compound, theory, remark, "Eth (thermochemical, 0 K) [eV]"
the gas-phase ion-pair formation e⁻ + Ru(CO)3(PMe3) → Ru(CO)3⁻ + PMe3⁺ + e⁻, PBE0-D3(BJ)//ωB97X-D3(BJ), not checked against measurements, 8.00